formula  system  method  remark  result
the aqueous cleavage of the Zn-O bond of Zn(OH)(H2O)2-OZn(OH)(H2O)2 (a cluster model of an oxide of In, Ga, Zn or Sn, such as IGZO or ITO) by acid hydrolysis with H3O⁺  3 further explicit waters, etchant at 1 mol/L, hydrolysis  PBE0-D3(BJ)/SMD//B3LYP-D4  this method missed its lab check; includes the metal's uptake of water; the metal may hold too few waters; forms with a further bridge, which can be much lower, were left out  Gibbs energy of activation Δ‡G from separated reactants (zinc–oxygen bond cleavage, T = 25 °C) -22.4 kJ/mol; Gibbs free energy change from the separated reactants to the product complex at 25 °C -49.5 kJ/mol
reaction in water in which H2SO5 oxidizes the Si–H bond of Si(SiH3)3–H (a molecular model of silicon)  +3 explicit H2O, [preassociated etchant] = 1 M, one-step oxidation  ωB97M-V/SMD//B3LYP-D4  this method missed its lab check; probably too high, as this functional overestimates saddles with a long O-O bond  Gibbs energy of the transition state relative to the separated reactants (Si-O forms, H-O forms, Si-H breaks, O-O breaks and H transfer, 25 °C) 139.4 kJ/mol
Si-Br cleavage by OH⁻(aq) in SiH3-Br  direct mechanism with no adduct intermediate, 3 additional explicit waters, etchant concentration 1 mol/L  LC-ωPBE-D3(BJ)/SMD//B3LYP-D4  this method missed its lab check; no saddle was found, so a constrained structure stands in for it; in ωB97M-V/SMD it lies below a neighboring minimum, so is no barrier from that side  activation free energy with respect to the isolated reactants at 25 °C (Si–Br scission with Si–O formation and H transfer) 31.0 kJ/mol
aqueous reaction Si(CH3)3-OSi(CH3)3 + H3O⁺ (acid hydrolysis of the Si-O bond)  direct mechanism with no adduct intermediate, 3 additional explicit waters, etchant concentration 1 mol/L  PBE0-D3(BJ)/SMD//B3LYP-D4  this method missed its lab check; a structure keeps a stray imaginary mode; probably too high, as the hydronium must stay beside the bond  Gibbs energy of the transition state relative to the separated reactants (Si-O forms and Si-O breaks, 25 °C) 91.6 kJ/mol
the aqueous oxidation of the Si-H bond of Si(GeH3)(SiH3)2-H (a cluster model of SiGe) by H2O2  3 further explicit waters, etchant at 1 mol/L, one-step oxidation  ωB97M-V/C-PCM//B3LYP-D4  this method missed its lab check; probably too high, as this functional overestimates saddles with a long O-O bond  Gibbs free energy of activation relative to the separated reactants at 25 °C (Si–O and H–O forming, Si–H and O–O breaking, 4 H transferred) 189.0 kJ/mol
H3O⁺-mediated Mo–O bond hydrolysis in MoO2(OH)–OMoO2OH (MoO3 cluster model) in aqueous solution  hydrolytic pathway, 1 M etchant, 3 added explicit waters  ωB97M-V/C-PCM//B3LYP-D4  this method missed its lab check; in ωB97M-V/SMD it lies below a neighboring minimum, so is no barrier from that side; probably too high, as the hydronium must stay beside the bond; includes the metal's uptake of water; the metal may hold too few waters; forms with a further bridge, which can be much lower, were left out  Gibbs energy of activation Δ‡G from separated reactants (molybdenum–oxygen bond cleavage, T = 25 °C) 56.5 kJ/mol
H3O⁺-promoted acid hydrolysis of the Si-F bond of the halogen-etched Si model cluster Si(SiH3)3-F in water  1 further explicit water, etchant at 1 mol/L, direct path with no adduct  LC-ωPBE-D3(BJ)/SMD//B3LYP-D4  this method missed its lab check; no saddle was found, so a constrained structure stands in for it; with so few waters the separated reactants lie too high, so the etchant seems too reactive  activation free energy with respect to the isolated reactants at 25 °C (Si–F scission with Si–O formation and H transfer) 103.6 kJ/mol
the aqueous cleavage of the Si-Cl bond of Si(SiH3)3-Cl (a cluster model of silicon after a halogen's etch) by OH⁻  3 further explicit waters, etchant at 1 mol/L, direct path with no adduct  PBE0-D3(BJ)/SMD//B3LYP-D4  this method missed its lab check; in ωB97M-V/SMD it lies below a neighboring minimum, so is no barrier from that side  Gibbs free energy of the transition state (Si–O formation, Si–Cl cleavage, 2 H transfers) relative to the separated reactants at 25 °C 38.6 kJ/mol
aqueous-phase peroxyacetic acid oxidation of the Si-H bond in a Si(GeH3)3-H cluster representing SiGe  one-step oxidation pathway at c_etchant = 1 M, model with 3 additional explicit H₂O  ωB97M-V/C-PCM//B3LYP-D4  this method missed its lab check; probably too high, as this functional overestimates saddles with a long O-O bond  Gibbs energy of the transition state relative to the separated reactants (Si-O forms, H-O forms, Si-H breaks, O-O breaks and H transfer, 25 °C) 157.2 kJ/mol
aqueous oxidation of the Ge-Ge bond of Ge(SiH3)2(OH)-GeH3 (a cluster model of SiGe) by peracetic acid  one-step oxidation pathway at c_etchant = 1 M, model with 3 additional explicit H₂O  ωB97M-V/C-PCM//B3LYP-D4  this method missed its lab check; probably too high, as this functional overestimates saddles with a long O-O bond  Gibbs energy of the transition state relative to the separated reactants (3 Ge-O bonds form, Ge-Ge breaks and O-O breaks, 25 °C) 132.9 kJ/mol
the aqueous oxidation of the Si-Si bond of Si(OH)3-SiH3 (a cluster model of silicon) by Br2  3 further explicit waters, etchant at 1 mol/L, one-step oxidation  ωB97M-V/C-PCM//B3LYP-D4  this method missed its lab check  Gibbs energy of the transition state relative to the separated reactants (2 Si-Br bonds form, Si-Si breaks and Br-Br breaks, 25 °C) 82.2 kJ/mol; Gibbs free energy change from the separated reactants to the product complex at 25 °C -347.1 kJ/mol
Ge–Si bond cleavage in Ge(SiH3)2(OH)-SiH3 (a cluster model of SiGe) by HF2⁻ in aqueous solution  direct mechanism with no adduct intermediate, 3 additional explicit waters, etchant concentration 1 mol/L  ωB97M-V/SMD//B3LYP-D4  this method missed its lab check; a structure keeps a stray imaginary mode  Gibbs free energy of the transition state (Ge–F formation, Ge–Si cleavage, 2 H transfers) relative to the separated reactants at 25 °C 147.4 kJ/mol